First-principles data

## WMn₂Sn (No. 225), (001) biaxial strain, ε = +1.2%
GGA-PBE results
density: 11.94 g/cm³
mean distance to the nearest neighbour: 2.651 Å
shortest distance from Mn to its first shell of neighbours: 2.651 Å
longest distance from Mn to its first shell of neighbours: 2.651 Å
strain normal to the (001) plane: -0.966 %